PBE0 run on monoclinic ordered In0.75Al0.25Sb (space group Cm, no. 8), Cm atomic arrangement with 38% mixed pairs (remark: doubtful: it includes the strain energy of another functional's geometry) finished: relative energy taking the Cm atomic ordering with 42% unlike-species pairs as zero = 0.088 meV per atom
GFN1-xTB (tight binding) run on monoclinic ordered AlP0.25As0.75 (space group Cm, no. 8), Cm atomic arrangement with 46% mixed pairs finished: relative energy taking the Cm atomic ordering with 42% unlike-species pairs as zero = -0.392 meV per atom
PET-OMAD-S (machine-learned potential) run on monoclinic ordered Sc0.25Al0.75N (space group Pm, no. 6) finished: relative energy taking the Cm atomic ordering with 42% unlike-species pairs as zero = -13.78 meV per atom
HSE run on monoclinic ordered In0.75Ga0.25N (space group Pm, no. 6) (remark: doubtful: it includes the strain energy of another functional's geometry) finished: relative energy taking the Cm atomic ordering with 42% unlike-species pairs as zero = -7.182 meV per atom
HSE run on SnSi3Ge4 (space group Cm), Cm order with 46% unlike pairs (remark: doubtful: it includes the strain energy of another functional's geometry) finished: relative energy taking the Cm atomic ordering with 42% unlike-species pairs as zero = -7.157 meV per atom
SevenNet-0 (machine-learned potential) run on Nb3AsP2 (space group Cm), Cm order with 25% unlike pairs finished: relative energy taking the Cm atomic ordering with 42% unlike-species pairs as zero = -7.369 meV per atom
GGA-PBEsol run on InGa3As4 (space group Cc) finished: relative energy taking the Cm atomic ordering with 42% unlike-species pairs as zero = -2.375 meV per atom
PET-OMat-S (machine-learned potential) run on In3AlAs4 (space group Cm), Cm order with 46% unlike pairs finished: relative energy taking the Cm atomic ordering with 42% unlike-species pairs as zero = -3.489 meV per atom
LAK run on Cd4SeTe3 (space group Pm) (remark: doubtful: it includes the strain energy of another functional's geometry) finished: relative energy taking the Cm atomic ordering with 42% unlike-species pairs as zero = -1.852 meV per atom
PET-OMAD-S (machine-learned potential) run on monoclinic ordered InAs0.25P0.75 (space group Cm, no. 8), Cm atomic arrangement with 46% mixed pairs finished: relative energy taking the Cm atomic ordering with 42% unlike-species pairs as zero = -0.831 meV per atom